Calculated properties

Sc2O2ClBr (space group Pmm2) was studied in HISS (remark: doubtful), where its hole effective mass (harmonic mean over directions) equals 1.520 mₑ.
A slab model of the (101) surface of Pt5Y4Ca (roughly 10 Å in thickness, a {510} face of the cubic parent, outermost platinum substituted with palladium) was studied in HSE, where its near-Fermi-level density of states (DOS, window half-width ≈ 0.2 eV) equals 0.458 states/eV per atom.
The (110) facet of Cr3W (space group Fm-3m) (thickness t = 6.2 Å) was studied in GGA-PBEsol (remark: doubtful), where its near-Fermi-level density of states (DOS, window half-width ≈ 0.2 eV) equals 1.041 states/eV per atom, its spin polarisation of the electronic states near the Fermi level equals -1.95 % and its largest local magnetic moment (spin contribution) equals 1.222 μB.
Within HSE, a slab model of the (10-10) surface of PdCa3Ba (film thickness ~14 Å, plane indexed on the ordered lattice) is found to have a near-Fermi-level density of states (DOS, window half-width ≈ 0.2 eV) of 0.749 states/eV per atom.
Bi2CaO4 (space group C2/m) was studied in GGA-PBEsol, where its arithmetic mean of the Voigt and Reuss shear moduli equals 30.85 GPa, its VRH-averaged elastic modulus E equals 77.67 GPa, its Poisson's ratio ν_H in the Hill approximation equals 0.259, its polycrystalline longitudinal sound velocity equals 3.621 km s⁻¹, its v_t (polycrystal) equals 2.065 km s⁻¹ and its elastic Debye temperature θ_D equals 265.1 K.
Zn2SrO3 (space group Immm) was studied in r²SCAN, where its calculated max. energy gap near E_F equals 1.873 eV and its calculated E_gap (HOMO-LUMO) equals 1.873 eV.
Ta_Hf (6-fold site) in Hf5Si4 (space group P4_12_12) (1/20 substitution) was studied in optPBE-vdW, where its near-Fermi-level density of states (DOS, window half-width ≈ 0.4 eV) equals 0.486 states/eV per atom.
O_N (site 7 of 8) in Ga7InN8 (space group Pm) (1/16 substitution) was studied in r2SCAN+D3(BJ), where its ΔE_sub equals -0.73 eV.
Within r²SCAN, Te_Se (site 1 of 3) in W3TaS2Se6 (space group Pmm2) (1/12 substitution) is found to have a near-Fermi-level density of states (DOS, window half-width ≈ 0.4 eV) of 0.321 states/eV per atom.
Within LDA, the (001) facet of YMg2 (space group I4_1/amd) (thickness t = 20.6 Å) is found to have a work function φ of 3.22 eV.
The (11-20) facet of CrSrF6 (space group R-3m) (thickness t = 10.7 Å) was studied in MS0, where its total magnetic moment per atom equals 0.25 μB per atom.
Within HSE, Bi2S2Se (space group Immm) is found to have a unit cell dimension a of 4.090 Å, a unit cell dimension b of 5.530 Å and a c-axis length of 13.23 Å.
Within r2SCAN+D3(BJ), a two-dimensional structure of GaNi3Te2 (space group P6_3/mmc) (number of layers: 2) is found to have a near-Fermi-level density of states (DOS, window half-width ≈ 0.2 eV) of 0.586 states/eV per atom.
As_Sb in GaPt2Zr2Sb (space group Fdd2) (1/4 substitution) was studied in B3PW91, where its calculated max. energy gap near E_F equals 1.871 eV and its calculated E_gap (HOMO-LUMO) equals 1.871 eV.
Neutral Li_i in H2MnAsO5 (space group C2/c) (calculated in a cell of 36 atoms) was studied in r²SCAN (remark: not the ground state), where its net spin magnetization integrated over the cell equals 17 μB and its largest local magnetic moment (spin contribution) equals 4.144 μB.
The (100) surface of LaIr2Ge2 (space group P4/nmm) (4.3 Å film) was studied in HSE (remark: doubtful: it includes the strain energy of another functional's geometry), where its surface energy equals 1.44 J/m2.